{"compound": "orthorhombic Ga9Ni2Sc3", "space_group": "Immm", "method": "DFT-r2SCAN", "imaginary part of the dielectric constant due to interband transitions at 0.5 eV": 43, "imaginary part of the dielectric constant due to interband transitions at 0.75 eV": 30, "imaginary part of the dielectric constant due to interband transitions at 1 eV": 30, "imaginary part of the dielectric constant due to interband transitions at 1.25 eV": 31, "imaginary part of the dielectric constant due to interband transitions at 1.5 eV": 29, "imaginary part of the dielectric constant due to interband transitions at 2 eV": 27}